Calculated properties

C<sub>6</sub>H<sub>11</sub>NO<sub>2</sub> [P-1], under uniaxial strain of +0.5% in the [010] direction; rVV10 (remark: doubtful: the cell isn't fully relaxed); calculated band gap: 4.71 eV
hexagonal Sb<sub>2</sub>Te [P-3m1], under uniaxial strain of +1.5% in the [11-20] direction; HSE06+D3(BJ); calculated band gap: 0.00 eV
AsIn<sub>6</sub>N<sub>5</sub> [P31m]; HSE; calculated band gap: 0.36 eV
keatite (SiO2) [P43212], +1.5% uniaxial strain along [001]; HSE; calculated band gap: 7.49 eV [experiment: unstrained SiO2 (amorphous, fused silica): band gap 9.0 eV (298 K)]
Ca<sub>2</sub>Co<sub>4</sub>Si<sub>3</sub>Ta [P-4m2]; r²SCAN; calculated band gap: 0.00 eV
MoS<sub>3</sub> [Pnma]; B3LYP; calculated band gap: 1.89 eV
AgCoW<sub>2</sub> [Pmm2]; r²SCAN; calculated band gap: 0.00 eV
Zr3HfO8 [Pmm2], +3% shear strain between [100] and [010]; HSE06@PBE; calculated band gap: 6.08 eV
Ge2TeSe6 [P-31m]; HSE06+D3(BJ) (remark: doubtful); calculated band gap: 0.28 eV
GeIn<sub>2</sub>O<sub>6</sub>Zn [R3], under uniaxial strain of -2.4% in the [0001] direction; MN15; calculated band gap: 5.30 eV
Al<sub>7</sub>P<sub>5</sub>Sb<sub>2</sub> [R3m]; r²SCAN+D3(BJ); calculated band gap: 0.42 eV
Li<sub>2</sub>RbSeTeTl [Pm]; HSEsol; calculated band gap: 1.94 eV
AlH<sub>6</sub>Lu [R-3m]; sX-LDA; calculated band gap: 2.59 eV
C<sub>12</sub>H<sub>10</sub>Cl<sub>2</sub>HgN<sub>2</sub>O<sub>4</sub> [P-1]; vdW-DF-cx; calculated band gap: 2.04 eV
AsIn<sub>4</sub>NP<sub>2</sub> [C2]; HISS; calculated band gap: 0.73 eV
O<sub>12</sub>WY<sub>6</sub> [R-3], under uniaxial strain of +2% in the [0001] direction; r²SCAN; calculated band gap: 3.48 eV